Calculations on orthorhombic ZnLi2SiS4 in Pmn21 with r2SCAN (remark: doubtful) yield a directionally averaged hole effective mass (harmonic mean) of 1.317 m0. With M06-SX, we obtain for TlScF6 in R-3 a computed Eg of 6.77 eV. With HSE06, we obtain for trigonal Si5C in P3m1 (+1.6% biaxial (0001) strain at constant perpendicular cell length) a computed Eg of 0.00 eV. With PBEsol, we obtain for BAl3P3Sb in Pmm2 an average DOS within approximately ±0.2 eV of the Fermi level of 0.149 states/eV per atom, a G_VRH of 37.38 GPa, a Hill-averaged Young's modulus of 97.81 GPa, a νH of 0.308, an empirically predicted hardness HV of 5.644 GPa and a polycrystalline P-wave velocity of 6.481 km/s. With PBEsol, we obtain for cubic AuZn3 in Pm-3m a bulk modulus of 119 GPa. Calculations on NaYOsH6 in F-43m (at 4 GPa) with PBEsol (remark: without LO-TO splitting) yield a highest-frequency Γ mode without LO–TO splitting of 1981 cm^-1. With PBEsol, we obtain for CsAgO2 in C2/c a V/N of 24.0 Å³ per atom. Calculations on cubic RbCs2Bi in Fm-3m with LDA (remark: without LO-TO splitting) yield a highest-frequency Γ mode without LO–TO splitting of 69 cm^-1.